Computed values

three-coordinated O vacancy next to Ta and La dopants in HfO₂ (Δμ(O) = −4 eV) by VASP (PBEsol, Makov-Payne) → thermal trap depth of the first electron 1.46 eV, E_rel (first electron) 1.09 eV, vertical excitation energy of the first trapped electron to the conduction band edge 2.56 eV, correlation energy U of the defect center 0.323 eV, BE 1.07 eV